Simulation summary

Ta2N (P-31m), Au_Ta
functional: RPBE on r²SCAN geometries
remark: not checked against measurements
dissolution energy of Au with elemental bulk Au and Ta as reference states: 3.20 eV

an extra Mo atom in borosilicate glass with four B to 15 Si, charge +1, Fermi level at mid-gap, mean over cells' lowest sites
functional: r²SCAN+rVV10 on r²SCAN geometries
remark: not checked against measurements; the glass is a bond-switching model
formation energy with μ_Mo = E(bulk Mo): 4.27 eV
insertion energy relative to an isolated Mo atom: -1.72 eV

additional ruthenium atom in the amorphous Ta2O5 matrix, charge -1, Fermi level at mid-gap, mean over cells' lowest sites
functional: DD-PBE0 on r²SCAN geometries
remark: not checked against measurements; a learned potential made the glass; charge or spin leaves the guest in some cells
insertion energy relative to an isolated Ru atom: -0.90 eV

Mo (Im-3m), B trapped at a vacancy, B next to 13 Mo, including the vacancy's formation, B taken from B2H6 with release of H2
functional: r²SCAN+rVV10 on rescaled r²SCAN geometries
remark: not checked against measurements
solution energy without ZPE correction: 2.18 eV
ΔE_sol (with r2SCAN ZPE correction): 1.77 eV

CoAl (Pm-3m), S trapped at a vacancy of Co, S next to 8 Al and 6 Co, including the vacancy's formation, S taken from S2 gas, removed Co referred to the pure element
functional: PBEsol on rescaled r²SCAN geometries
remark: not checked against measurements; run without spin, though r2SCAN would give the crystal moments
solution energy without ZPE correction: 2.03 eV
ΔE_sol (with r2SCAN ZPE correction): 2.04 eV

additional rhodium atom in the amorphous Ni50Ta50 matrix, relaxed from the largest voids, mean over sites
functional: PBEsol on r²SCAN geometries
remark: not checked against measurements; a learned potential made the glass
formation energy with μ_Rh = E(bulk Rh): -0.49 eV

interstitial Tl solute atom in hydrogen-containing amorphous silicon nitride (SiN:H, 20% H), charge +1, Fermi level at mid-gap, mean over cells' lowest sites
functional: DD-PBE0 on r²SCAN geometries
remark: not checked against measurements; the glass is a bond-switching model; the guest binds to a flaw of the glass in some cells
insertion energy relative to an isolated Tl atom: -1.00 eV

Ru2Al3 (I4/mmm), O at a vacancy trap on the Ru sublattice, O next to 5 Al, including the vacancy's formation, O taken from O2 gas, removed Ru referred to the pure element
functional: RPBE on rescaled r²SCAN geometries
remark: not checked against measurements
solution energy without ZPE correction: -0.88 eV
ΔE_sol (with r2SCAN ZPE correction): -0.86 eV

Cu (Fm-3m), Al_Cu
functional: RPBE on r²SCAN geometries
remark: not checked against measurements
heat of solution of Al from bulk aluminum: -0.63 eV

Ta4N3 (I4/mmm), Al on N's site, an ordered alloy, the lowest of the inequivalent sites
functional: PBEsol on r²SCAN geometries
remark: not checked against measurements
Al impurity formation energy, referenced to bulk Al and N2: 7.95 eV

NbN (P-6m2), H_i, most stable site, H next to 3 Nb and 6 N, H taken from H2 gas
functional: r²SCAN
remark: not checked against measurements
solution energy without ZPE correction: 0.63 eV
ZPE-corrected solution energy: 0.79 eV

amorphous Si4O5N2, one Ar atom, at one cell's lowest site, centred 2.71 Å from the nearest atom of the undisturbed glass, closest contact Ar to O 2.85 Å
functional: PBE0-D3(BJ) on r²SCAN+rVV10 geometries
remark: not checked against measurements; a learned potential made the glass
E_sol (vs. free gas, < 0 if bound): 0.04 eV

Ta2AlC (P6_3/mmc), H at a vacancy trap on the Al sublattice, H next to 3 Ta, including the vacancy's formation, H taken from H2 gas, removed Al referred to the pure element
functional: r²SCAN
remark: not checked against measurements
solution energy without ZPE correction: 2.04 eV
ZPE-corrected solution energy: 2.11 eV

borophosphosilicate glass with three B and two P to 14 Si (modelled as Si28B6P4O75), one NO molecule, at one cell's lowest site, centred 3 Å from the nearest atom of the undisturbed glass, closest contact O to O 2.86 Å
functional: r²SCAN+rVV10
remark: not checked against measurements; the glass is a bond-switching model; the search can miss sites where the gas takes an electron or reacts
E_sol (vs. free gas, < 0 if bound): -0.42 eV
change in zero-point energy on dissolution: 0.04 eV

MoSi2 (I4/mmm), Au_Si, rich limits set by the pure elements or spontaneous vacancies, ignoring other compounds
functional: PBEsol on r²SCAN geometries
remark: not checked against measurements; may not be converged with the cell's size
solution energy of Au under Mo-rich conditions, relative to bulk Au: 1.83 eV
solution energy of Au under Si-rich conditions, relative to bulk Au: 2.73 eV

phosphosilicate glass with one P to eight Si (modelled as Si32P4O74), one CO2 molecule, at one cell's lowest site, centred 2.7 Å from the nearest atom of the undisturbed glass, closest contact C to O 2.86 Å
functional: r²SCAN+rVV10
remark: not checked against measurements; the glass is a bond-switching model; bonds of the glass change
E_sol (vs. free gas, < 0 if bound): -0.42 eV
change in zero-point energy on dissolution: 0.03 eV

TiAl3 (I4/mmm), H_i, most stable site, H taken from H2 gas
functional: PBEsol on rescaled r²SCAN geometries
remark: not checked against measurements
solution energy without ZPE correction: -0.04 eV
ΔE_sol (with r2SCAN ZPE correction): 0.00 eV

NiAl (Pm-3m), Ru_Al
functional: r²SCAN
remark: not checked against measurements
dissolution energy of Ru with elemental bulk Ru and Al as reference states: 2.23 eV

TiB2 (P6/mmm), Ag_B, rich limits set by the pure elements or spontaneous vacancies, ignoring other compounds
functional: PBEsol on r²SCAN geometries
remark: not checked against measurements; may not be converged with the cell's size
solution energy of Ag under Ti-rich conditions, relative to bulk Ag: 5.59 eV
solution energy of Ag under B-rich conditions, relative to bulk Ag: 7.29 eV

an extra Bi atom in fluorosilicate glass (SiOF) with 7% F, charge +2, Fermi level at mid-gap, mean over cells' lowest sites
functional: HSE06 on r²SCAN geometries
remark: not checked against measurements; the glass is a bond-switching model
insertion energy relative to an isolated Bi atom: 1.68 eV

additional zinc atom in the amorphous CaMgSi2O6 matrix, charge +1, Fermi level at mid-gap, mean over cells' lowest sites
functional: HSE06 on r²SCAN geometries
remark: not checked against measurements; a learned potential made the glass
insertion energy relative to an isolated Zn atom: 0.25 eV

one extra Cd atom in 7% F fluorosilicate glass (SiOF), charge +2, Fermi level at mid-gap, mean over cells' lowest sites
functional: r²SCAN
remark: not checked against measurements; the glass is a bond-switching model
formation energy with μ_Cd = E(bulk Cd): 3.09 eV
insertion energy relative to an isolated Cd atom: 2.02 eV

TiSi2 (Fddd), Al on Ti's site
functional: r²SCAN
remark: not checked against measurements
dissolution energy of Al with elemental bulk Al and Ti as reference states: 3.17 eV

VC (Fm-3m), H_i, most stable site, H next to 1 C, H taken from H2 gas
functional: RPBE on rescaled r²SCAN geometries
remark: not checked against measurements; run without spin, though r2SCAN would give the crystal moments
solution energy without ZPE correction: 1.71 eV
ΔE_sol (with r2SCAN ZPE correction): 1.86 eV